crystal  space group  system  theory  remark  result
chlorinated monoclinic HfO2(-111) holding 2.3 terminal Cl atoms and 6.9 bridging Cl atoms per nm²  -  etch step *HfCl3 + *O + HF(g) + H2O(g) → *HfCl3-F + *O-H + H2O(g) (HF splitting its H-F bond over HfCl3 and O, with H2O as the proton's relay), 1.31 nm² cell  HSE06-D3(BJ)//r2SCAN+rVV10  not checked against measurements; a barrierless path may exist; a higher saddle may lie on the way; a lower path may exist; includes the strain of a crowded layer; the products lie above the transition state; the saddle covers only a later part of the step  forward activation energy, relative to the initial state (IS) 1.14 eV; energy of the transition state relative to the isolated reactants 0.26 eV
Ag  Fm-3m  interstitial P  RPBE  not checked against measurements  relative formation energy of P (most stable site = 0) 0.90 eV